DFT results

[transition-state theory on HSE06-D3(BJ)//r²SCAN+rVV10 with a ωB97M-V cluster correction] (101) surface of α-cristobalite SiO2 with 4.9 Q³ silanols per nm², reaction O-H* + AlH3(NMe3) → O-AlH2(NMe3)* + H2 (first ligand exchange), cell area 1.63 nm² (remark: r2SCAN+rVV10 missed its lab check on barriers; this method's largest rise lies between other states): log10 of the reaction rate per free site (s⁻¹) from the gas phase at 1 Torr and 100 °C = 4.3, log10 of the reaction rate per free site (s⁻¹) from the gas phase at 1 Torr and 200 °C = 3.4, log10 of the reaction rate per free site (s⁻¹) from the gas phase at 1 Torr and 300 °C = 2.9, log10 of the reaction rate per free site (s⁻¹) from the gas phase at 1 Torr and 400 °C = 2.5, lg(k/s⁻¹) for passage over the barrier from the adsorbed state at 100 °C = 6.6, lg(k/s⁻¹) for passage over the barrier from the adsorbed state at 200 °C = 7.7
[transition-state theory on HSE06-D3(BJ)//r²SCAN+rVV10] Cl/Si(100)-(2×1) with Cl-Si-Si-Cl dimers, etch step Cl2(g) → Cl (on a further Si) + Cl (on a further Si and its neighbour Si), with the surface's Si-Si parted (the first reaction of Cl2 near the C-Si dimer bond of (*Si)2(*SiCl)CCl; C in place of the reacting Si atom), cell area 1.18 nm² (remark: r2SCAN+rVV10 missed its lab check on barriers; a higher saddle may lie on the way; a lower path may exist; another bond may react more easily): log10 of the reaction rate per free site in s⁻¹ from the gas phase at 1 Torr and 25 °C = -7.9, log10 of the reaction rate per free site in s⁻¹ from the gas phase at 1 Torr and 250 °C = -3.6, log10 of the reaction rate per free site in s⁻¹ from the gas phase at 1 Torr and 600 °C = -1.1, log10 of the rate constant in s⁻¹ for passage from the adsorbed state through the TS at 25 °C = -1.2, log10 of the rate constant in s⁻¹ for passage from the adsorbed state through the TS at 250 °C = 4.2